{"compound": "BaLu2S4", "space_group": "Pnma", "system": "(001) surface", "method": "r2SCAN", "surface energy [J/m²]": 0.73}
{"compound": "Sr₂PtB₁₀", "space_group": "Pbam", "method": "r2SCAN", "net moment [μB per atom]": 0.00}
{"compound": "BaCaTe₄(1 0 0) surface", "space_group": "P4/nbm", "method": "r2SCAN", "surface energy [J/m²]": 0.41}
{"compound": "Ti₂Cu₃(1 1 2) surface", "space_group": "P4/nmm", "method": "PBEsol", "surface energy [J/m²]": 2.18}